R-3m KLaTe2(01-12) on Pnma ScAlO3(110)
functional: r2SCAN+rVV10 with HSE06 band edges
valence-band offset (film minus the substrate): 2.97 eV
conduction-band offset (film minus the substrate): -1.61 eV

cubic GaAs(110) deposited on mullite-type Bi₂Al₄O₉(100), coincidence cell 2
functional: r2SCAN+rVV10 with HSE06 band edges
valence-band offset (film minus the substrate): 2.38 eV
conduction-band offset (film minus the substrate): -0.177 eV

orthorhombic BaGeO₃(001) deposited on rhombohedral KTbS₂(10-14)
functional: r2SCAN+rVV10 with HSE06 band edges
remark: 4f levels left out
valence-band offset (film minus the substrate): -2.25 eV
conduction-band offset (film minus the substrate): 0.116 eV

O₆SiTeZn (space group P312, no. 149)
functional: TASK
calculated band gap: 4.06 eV

In₂OSc₆ (space group Fm-3m, no. 225)
functional: DFT (r2SCAN)
first-stage gravimetric Mg uptake capacity: 18.9 %

ZrSSe/MoTe₂ vdW heterojunction
functional: r2SCAN+rVV10 with HSE06 band edges
remark: unreliable, as it has next to no gap
conduction-band offset (top layer minus the bottom layer): -1.09 eV

cubic PbS(100) deposited on orthorhombic MoO₃(100)
functional: r2SCAN+rVV10 with HSE06 band edges
valence-band offset (film minus the substrate): 3.08 eV
conduction-band offset (film minus the substrate): 0.322 eV

cubic SrF₂(110) deposited on tetragonal Cu₂CdSnS₄(001), coincidence cell 2
functional: r2SCAN+rVV10 with HSE06 band edges
valence-band offset (film minus the substrate): -4.16 eV
conduction-band offset (film minus the substrate): 3.84 eV

film of β-PbF₂(111) on rhombohedral Bi₂GeTe₄(0001)
functional: r2SCAN+rVV10
ideal work of separation (W_sep): 0.343 J/m²
closest atomic contact across the interface: 3.62 Å
interface dipole (ID): -0.0924 eV

rock-salt NaI(100) deposited on tetragonal SrO₂(001)
functional: r2SCAN+rVV10 with HSE06 band edges
valence-band offset (film minus the substrate): 0.140 eV
conduction-band offset (film minus the substrate): -0.0959 eV

film of cubic GaN(100) on PbFCl-type LaSF(001)
functional: r2SCAN+rVV10
ideal work of separation (W_sep): 2.08 J/m²
closest atomic contact across the interface: 1.69 Å
interface dipole (ID): 2.32 eV

film of β-W(100) on cubic Cs₂TeBr₆(100)
functional: r2SCAN+rVV10
closest atomic contact across the interface: 2.56 Å
interface dipole (ID): 1.26 eV